Computed values

bixbyite indium oxide (space group No. 206), Zn-Hf pair (Zn_In–Hf_In), charge +1, spin 1/2, on the In site with 6 O at a mean 2.19 Å and the In site with 6 O at a mean 2.19 Å, about C1 symmetry, nucleus: In with 6 O at 2.12 to 2.43 Å, 2.43 Å from the atom with the most spin / r²SCAN on HSE06 geometries (remark: a lower, rearranged state exists; the isotropic part lacks core polarization) / isotropic hyperfine coupling constant a_iso for ¹¹⁵In: -143 MHz / b(¹¹⁵In) (A∥ = a + 2b): 1.38 MHz